Calculated properties

Within r²SCAN+rVV10, the reaction Si-H + HBr → Si-Br + H2 of one molecule with one Si-H bond in hydrogenated amorphous silicon carbide (SiC:H) with 42% H (modelled as Si40C44H60) (at one 1.49 Å bond picked for a low product, with the attacked Si bonded to 1 H and 3 C, and the leaving H to 1 Si, at the transition state) (remark: the glass is a bond-switching model) is found to have a Bader charge of the attacked Si of 2.73 e, a Bader charge of the leaving H of -0.36 e, a Bader charge of the molecule's Br of -0.58 e and a Bader charge of the transferred H of 0.19 e.